First-principles data

triclinic C$_{14}$H$_4$Br$_{10}$ (P$\bar{1}$), at 2 GPa | DD-RSH-CAM | theoretical energy gap 4.6 eV
TaWSi2C4 (P3m1) | RPA@r2SCAN | heat of formation 0.1 eV per atom
Nb4Ge4BiSb3 (I4mm) | GGA-PBEsol | average volume per atom 19 Å³ per atom
Fe2CoPd (Cmmm), +0.5% biaxial strain in the (001) plane | PET-OMat-S (machine-learned potential) | average volume per atom 13 Å³ per atom